Simulation summary

Bi3SbTe6 (space group R-3m), at 300 K by r2SCAN+rVV10 → phonon thermal conductivity (κ_ph) 1.2 W/m·K, monoisotopic lattice thermal conductivity 1.2 W/m·K, phonon thermal conductivity κ_ph in grains of size 100 nm 0.89 W/m·K, thermal diffusivity α (lattice only) 1.1 mm²/s, ρc_v 1.18 MJ/(m³ K), anharmonic linewidth/frequency (heat-capacity-weighted, %) 2.6; vs experiment: Bi1.5Sb0.5Te3 (alloy, R-3m): thermal conductivity = 0.79 W/(m K) (single crystal, in the basal plane, 298 K, lattice part, p-type)
Ca5Ga6O14 (space group Cmc21), electrons by r2SCAN + SOC → S at carrier concentration 1e+18 cm⁻³ and T = 900 K -519 uV/K, S at carrier concentration 1e+19 cm⁻³ and T = 900 K -323 uV/K, S at carrier concentration 1e+20 cm⁻³ and T = 900 K -144 uV/K
Ti5GaSb2 (space group I4/mcm) by DFT-r2SCAN → Δa/a_0 in percent at a ΔV/V_0 of 1% 0.29, percentage change in lattice constant c for a volume change of 1% 0.42
MgP3O9 (space group Cc) by r2SCAN and HSE06 (remark: signs depend on the cell's orientation) → piezoelectric strain tensor component d11 -2.3 pC/N, piezoelectric strain tensor component d12 -5.6 pC/N, piezoelectric strain tensor component d13 1.8 pC/N, piezoelectric strain tensor component d15 2.7 pC/N, piezoelectric strain tensor component d24 0.6 pC/N, piezoelectric strain tensor component d26 1.2 pC/N
Pb4TiO6 (space group Cc) by DFT-r2SCAN (remark: signs depend on the cell's orientation) → e11 coefficient 0.17 C m⁻², e12 coefficient -0.32 C m⁻², e13 coefficient 0.00 C m⁻², e15 coefficient -0.15 C m⁻², e24 coefficient 0.19 C m⁻², e26 coefficient 0.20 C m⁻²
Zr2N2S (space group P-3m1), at 600 K by DFT-r2SCAN → frequency at 50% cumulative lattice thermal conductivity for 100 nm grains 131 cm⁻¹, frequency at 90% cumulative lattice thermal conductivity for 100 nm grains 282 cm⁻¹
Y4MnOSe6 (space group P6_3mc), at 300 K by DFT-r2SCAN → phonon thermal conductivity (κ_ph) 0.66 W/m·K, monoisotopic lattice thermal conductivity 0.66 W/m·K, phonon thermal conductivity κ_ph in grains of size 100 nm 0.59 W/m·K, thermal diffusivity α (lattice only) 0.37 mm²/s, ρc_v 1.79 MJ/(m³ K), anharmonic linewidth/frequency (heat-capacity-weighted, %) 6.6
Mg5Te4S (space group I-4m2), n-type conduction by r2SCAN + SOC → S at carrier concentration 1e+18 cm⁻³ and T = 600 K -431 uV/K, S at carrier concentration 1e+19 cm⁻³ and T = 600 K -241 uV/K, S at carrier concentration 1e+20 cm⁻³ and T = 600 K -96 uV/K